Calculated properties

| formula | case | functional | remark | ΔE_seg for the most stable segregation site, bulk Ru substitutional reference (negative = attractive) [eV] |
|---|---|---|---|---|
| hafnium at the coincidence interface joining Ru(0001) to β-Si₃N₄(0001) | one solute atom per 1.58 nm², with Si₃N₄ strained 2.6% and 2.6% to fit a 25:3 surface-cell match at 30° rotation | r2SCAN meta-GGA | not checked against measurements; an idealized interface, with no sites tried inside the Si3N4 | -1.87 |